Simulation summary

Compound	System	Method	Remark	Result
aqueous Ge(OH)$_{3}$-SnH$_{3}$ + F⁻ reaction (Ge–Sn cleavage, GeSn cluster model)	3 further explicit waters, etchant at 1 mol/L, an alternative to the lowest path found, associative path	LC-ωPBE-D3(BJ)/SMD//B3LYP-D4	this method missed its lab check	Δ‡G at 25 °C (greatest increase from the reactants or any preceding local minimum) 139.6 kJ/mol
the aqueous oxidation of the Si-Si bond of Si(SiH3)(OH)2-SiH3 (a cluster model of silicon) by peracetic acid with HF	3 further explicit waters, etchant at 1 mol/L, its parts already together, multistep oxidation	LC-ωPBE-D3(BJ)/SMD//B3LYP-D4	this method missed its lab check	Δ‡G at 25 °C (greatest increase from the reactants or any preceding local minimum) 92.0 kJ/mol; log₁₀(k$_{TST}$/s⁻¹) per bond (25 °C, [preassociated etchant] = 1 M) -3.3
the aqueous cleavage of the Si-Si bond of SiH(SiH3)2-SiH3 (a cluster model of silicon) by NH2O⁻	3 further explicit waters, etchant at 1 mol/L, associative path	DLPNO-CCSD(T)/CBS//B3LYP-D4 plus ωB97M-V/SMD solvation	this method missed its lab check	Δ‡G at 25 °C (greatest increase from the reactants or any preceding local minimum) 82.0 kJ/mol; log10 of the reaction rate per bond in 1/s from the Eyring equation at 25 °C with 1 M etchant -1.6
aqueous-phase oxidation of SiH(SiH$_{3}$)$_{2}$-GeH$_{3}$ (a cluster representing SiGe) at the Si-Ge bond by the HO$_{2}$⁻ ion	3 further explicit waters, etchant at 1 mol/L, multistep oxidation	PBE0-D3(BJ)/SMD//B3LYP-D4	this method missed its lab check; ωB97M-V's barriers for Ge and SiGe are far above those from measured etch rates	Δ‡G at 25 °C (greatest increase from the reactants or any preceding local minimum) 46.0 kJ/mol; log10 of the reaction rate per bond in 1/s from the Eyring equation at 25 °C with 1 M etchant 4.7
the aqueous cleavage of the Si-O bond of Si(OSi(OH)3)F2-OSi(OH)3 (a cluster model of SiO2) by water	3 further explicit waters, in pure water, associative path	r²SCAN-D4/SMD//B3LYP-D4	this method missed its lab check	Δ‡G at 25 °C (greatest increase from the reactants or any preceding local minimum) 36.8 kJ/mol; log10(k$_{Eyring}$/s⁻¹) per bond at 25 °C in pure water 6.3
attack of OH⁻ in water that breaks the Si-Si bond (SiH$_{2}$-SiH$_{2}$) of cyclic SiH$_{2}$(SiH$_{2}$)$_{3}$ (an a-Si cluster model)	3 further explicit waters, etchant at 1 mol/L, direct path with no adduct	ωB97M-V/SMD//B3LYP-D4	this method missed its lab check	Δ‡G at 25 °C (greatest increase from the reactants or any preceding local minimum) 52.8 kJ/mol; log10 of the reaction rate per bond in 1/s from the Eyring equation at 25 °C with 1 M etchant 3.6; log_10 of the per-bond second-order Eyring rate constant (M⁻¹ s⁻¹) at 25 °C in the dilute limit 3.6
Si-N bond scission by aqueous H$_{3}$PO$_{4}$ in Si(NH$_{2}$)$_{3}$-NH$_{2}$ (a model cluster for Si3N4)	3 further explicit waters, etchant at 1 mol/L, a second alternative to the lowest path found, associative path	LC-ωPBE-D3(BJ)/SMD//B3LYP-D4	this method missed its lab check; ωB97M-V's Si-N barriers are far below those from measured etch rates	Δ‡G at 25 °C (greatest increase from the reactants or any preceding local minimum) 49.3 kJ/mol
oxidative attack of H$_{2}$O$_{2}$ on the Ga–N bond of the Ga(OH)$_{2}$(H$_{2}$O)–NH$_{2}$ cluster model of GaN in water	3 further explicit waters, etchant at 1 mol/L, multistep oxidation	ωB97M-V/C-PCM//B3LYP-D4	this method missed its lab check; probably too high, as this functional overestimates saddles with a long O-O bond; the metal has fewer neighbors than in many solids, so may react far more easily than its film; the metal may hold too few waters; ωB97M-V's barriers on metals are below measured ones	Δ‡G at 25 °C (greatest increase from the reactants or any preceding local minimum) 155.3 kJ/mol; log10 of the reaction rate per bond in 1/s from the Eyring equation at 25 °C with 1 M etchant -14.4
reaction of Si(OSiH$_{3}$)(OH)$_{2}$–OSiH$_{3}$ (model compound for SiO$_{2}$) with HF and the H$_{3}$O⁺ ion that cleaves the Si–O linkage in water	3 further explicit waters, etchant at 1 mol/L, its parts already together, associative path	PBE0-D3(BJ)/SMD//B3LYP-D4	this method missed its lab check	Δ‡G at 25 °C (greatest increase from the reactants or any preceding local minimum) 72.6 kJ/mol; log₁₀(k$_{TST}$/s⁻¹) per bond (25 °C, [preassociated etchant] = 1 M) 0.1
the aqueous cleavage of the Si-Si bond of SiH3-SiH3 (a cluster model of silicon) by F⁻ with NH4⁺	3 further explicit waters, etchant at 1 mol/L, its parts already together, a second alternative to the lowest path found, associative path	r²SCAN-D4/SMD//B3LYP-D4	this method missed its lab check	Δ‡G at 25 °C (greatest increase from the reactants or any preceding local minimum) 94.3 kJ/mol
the aqueous cleavage of the Si-O bond of Si(OH)3-OB(OH)2 (a cluster model of borosilicate glass) by HF	3 further explicit waters, etchant at 1 mol/L, associative path	PBE0-D3(BJ)/SMD//B3LYP-D4	this method missed its lab check	Δ‡G at 25 °C (greatest increase from the reactants or any preceding local minimum) 61.0 kJ/mol; log10 of the reaction rate per bond in 1/s from the Eyring equation at 25 °C with 1 M etchant 2.1
hydrolytic Si–N scission mediated by aqueous HF in a SiF$_{3}$-N(SiH$_{3}$)$_{2}$ cluster representing silicon nitride	3 further explicit waters, etchant at 1 mol/L, associative path	r²SCAN-D4/SMD//B3LYP-D4	this method missed its lab check; a structure keeps a stray imaginary mode; ωB97M-V's Si-N barriers are far below those from measured etch rates	Δ‡G at 25 °C (greatest increase from the reactants or any preceding local minimum) 69.5 kJ/mol; log10 of the reaction rate per bond in 1/s from the Eyring equation at 25 °C with 1 M etchant 0.6